At the rev-vdW-DF2 level, the band of the rock of CH3 bonded to N (the 3rd highest in wavenumber of 4 such; one mode per cell) at the reacting site before the step NMe2* → NMe* + CH3* (earlier: NMe2 is adsorbed alone) on Mo(110) (clean) (in-plane cell area of 1.1 nm²) (remark: such values missed their lab check in r2SCAN+rVV10) shows a harmonic wavenumber of 1040 cm-1.
According to r²SCAN, a C–Al defect pair (C_i–Al_C) in cubic diamond (C) (charge -2, Cs symmetry, local vibrational mode: the 4th highest of 5 found about its light atoms, mostly of atoms other than the defect's C) (remark: the defect has a further local mode, which wasn't calculated) has a harmonic wavenumber of 1465 cm-1.
At the PBEsol level, the band of the rock of CH3 bonded to N (mixed with the antisymmetric N-C stretch of CH3 bonded to N; the 2nd highest in wavenumber of 4 such; 10 modes per cell) at the reacting site after the step Hf(NMe2)4 → Hf(NMe2)3* + NMe2* on Ru(0001) (clean) (in-plane cell area of 1.0 nm²) (remark: such values missed their lab check in r2SCAN+rVV10; the product may have lower forms) shows a harmonic wavenumber (intensity-weighted mean) of 1046 cm-1.
At the rev-vdW-DF2 level, the band of the O-C stretch of CH3 bonded to O (2 modes per cell) at the reacting site after the step O-H* + SiPh(OMe)3 → O-SiPh(OMe)2* + MeOH on α-cristobalite SiO2(101) with a single-silanol density of 4.9 nm⁻² (in-plane cell area of 1.6 nm²) (remark: such values missed their lab check in r2SCAN+rVV10; the product may have lower forms) shows a harmonic wavenumber (intensity-weighted mean) of 1055 cm-1.
At the RPBE at r2SCAN's lattice level, a Si–Al defect pair (Si_Hf–Al_Hf) in ferroelectric orthorhombic HfO2 (charge -1, C1 symmetry, local vibrational mode: the 2nd highest of 3, mainly a stretch of O-Si) (remark: its lab check passed, but had no case like this) shows a harmonic wavenumber of 863 cm-1.
At the rev-vdW-DF2 level, the band of the rock of GeH3 bonded to Sn (2 modes per cell) at the reacting site after the step Ge2H6(g) → GeH3* + GeH3* (at the two atoms of one dimer (bare Si and bare Sn)) on otherwise H-covered Si(001)-2×1 (2.4 nm² cell) (remark: the product may have lower forms) shows a harmonic wavenumber (intensity-weighted mean) of 415 cm-1.
At the r²SCAN level, Fe on Ga's site next to interstitial N in wurtzite GaN (P63mc) (charge 0, Cs symmetry, local vibrational mode: the highest of 4, mainly a stretch of N-N) shows a harmonic wavenumber of 1286 cm-1, a harmonic wavenumber (¹⁵N in place of ¹⁴N at the defect's N) of 1262 cm-1 and a harmonic wavenumber (¹⁵N in place of ¹⁴N at an N 1.32 Å from the defect's N) of 1268 cm-1.
According to r2SCAN+rVV10, the band of the O-H stretch of weakly hydrogen-bonded OH bonded to Ga and In (one mode per cell) at the reacting site before the step O-H* + O-Si(SiCl3)Cl2* → (O)2Si(SiCl3)Cl* + HCl (earlier: Si2Cl6 binds at O-H and loses Cl as HCl; SiCl3 = trichlorosilyl) on amorphous InGaZnO4 with a surface OH density of 6.9 nm⁻² (in-plane cell area of 1.2 nm²) (remark: such values missed their lab check in r2SCAN+rVV10; one small patch, and a learned potential made the glass) has a harmonic wavenumber of 3711 cm-1 and a harmonic wavenumber with D in place of H of 2701 cm-1.
At the rev-vdW-DF2 level, the band of the rock of NH2 bonded to Hf (mixed with the antisymmetric Hf-N stretch of NH2 bonded to Hf; the higher in wavenumber of 2 such; one mode per cell) at the reacting site before the step N-H* + N-Hf(NH2)3* → (N)2Hf(NH2)2* + NH3 (earlier: HfCl4 binds at N-H and loses Cl as HCl, then NH3 replaces the grafted group's Cl with NH2, releasing HCl (three times)) on (10-10) surface of AlN with one NH2 group bonded to each outermost aluminum and one hydrogen atom to each outermost nitrogen (in-plane cell area of 0.9 nm²) shows a harmonic wavenumber of 601 cm-1.
According to rev-vdW-DF2, the band of the antisymmetric Si-N stretch of NH2 bonded to two Si (one mode per cell) at the reacting site before the step N-MoF5* + NH3 → N-MoF4(NH2)* + HF (earlier: MoF6 binds at N-H and loses F as HF; one surface proton had also moved) on β-Si3N4(0001) surface terminated with 6.0 NH2 and 6.0 NH per nm² (in-plane cell area of 1.5 nm²) (remark: such values missed their lab check in r2SCAN+rVV10; less sure, as it couples to atoms that were held) has a harmonic wavenumber of 715 cm-1.
At the r2SCAN+rVV10 level, the band of the symmetric Si-C stretch of CH3 bonded to Si (one mode per cell) at the reacting site after the step SiMe3(NMe2) → SiMe3* + NMe2* on clean β-Ga2O3(010) slab (in-plane cell area of 1.4 nm²) (remark: such values missed their lab check in r2SCAN+rVV10; the product may have lower forms) shows a harmonic wavenumber of 625 cm-1 and a harmonic wavenumber with D in place of H of 556 cm-1.
According to r²SCAN, a Sr–N defect pair (Sr_La–N_O) in A-type La2O3 (charge +3, at a 4-fold site of O, C1 but nearly Cs symmetry, local vibrational mode: the highest of 3) (remark: its lab check passed, but had no case like this) has a harmonic wavenumber of 1084 cm-1 and a harmonic wavenumber (¹⁵N in place of ¹⁴N at the defect's N) of 1063 cm-1.
At the rev-vdW-DF2 level, the band of the symmetric Si-Cl stretch of Cl bonded to Si (mixed with the motion of the slab's own bonds; one mode per cell) at the reacting site after the step O-H* + SiCl4 → O-SiCl3* + HCl on hydroxyl-covered (0001) face of alpha-Al2O3 with 15.3 bridged OH groups/nm² (in-plane cell area of 1.4 nm²) (remark: such values missed their lab check in r2SCAN+rVV10; the product may have lower forms; less sure, as it couples to atoms that were held) shows a harmonic wavenumber of 423 cm-1.
At the rev-vdW-DF2 level, the band of the symmetric C-H stretch of CH3 bonded to N (2 modes per cell) at the reacting site after the step SiMe3(NMe2) → SiMe3* + NMe2* on bare GaAs(110) (1.4 nm² cell) (remark: the product may have lower forms) shows a harmonic wavenumber (intensity-weighted mean) of 2835 cm-1.
According to PBEsol at r2SCAN's lattice, B on Si's site next to Sc on Si's site in 4H-SiC (P63mc) (4H polytype, charge 0, C1 symmetry, local vibrational mode: the highest of 3, mainly a stretch of C-B) (remark: may lie within the host's longitudinal optical band) has a harmonic wavenumber of 967 cm-1.
According to rev-vdW-DF2, the band of the symmetric Ru-C stretch of CH bonded to two C and Ru (mixed with the symmetric W-Ru stretch of Ru bonded to five C and four W; one mode per cell) at the reacting site after the step RuCp2 → Ru(C5H5)* + C5H5* on bare W(110) (1.1 nm² cell) (remark: such values missed their lab check in r2SCAN+rVV10; the product may have lower forms) has a harmonic wavenumber of 306 cm-1.